Computed values

Within r²SCAN, lanthanum diiodide (No. 139) is found to have a formation energy of -1.63 eV/atom. Within r2SCAN+rVV10, VSI (No. 12) is found to have a formation energy of -0.98 eV/atom. BaCl2F7 (P1) was studied in r²SCAN, where its density equals 3.39 g/cm³ and its cohesive energy equals 2.80 eV/atom. Pd₃B₂ (No. 31) was studied in r²SCAN, where its density equals 9.12 g/cm³, its energy above competing phases equals 52 meV/atom, its cohesive energy equals 5.13 eV/atom and its states at Fermi level equals 0.24 per eV per atom. Within HSE, Cu2O(NO3)F (Fdd2) is found to have a computed band gap of 3.65 eV. Within r2SCAN+rVV10, NH₄Mo₂F₁₃ (No. 5) is found to have a net magnetic moment of 0.00 μB/atom. Cr₂GeTe₃ (No. 162) was studied in r2SCAN+rVV10, where its volume equals 25.8 Å³/atom. Within r2SCAN+rVV10, NaMgAlIrO₆ (No. 5) is found to have a bulk modulus of 68 GPa. Y₂NiSiO₆ (No. 142) was studied in r2SCAN+U, where its formation energy equals -3.16 eV/atom. Be₄AlO₄N (No. 166) was studied in HSE, where its computed band gap equals 6.80 eV. Y₃NiO₆ (No. 58) was studied in r2SCAN+U, where its formation energy equals -2.96 eV/atom. SrCuZnF₇ (No. 15) was studied in r²SCAN, where its net magnetic moment equals 0.20 μB/atom.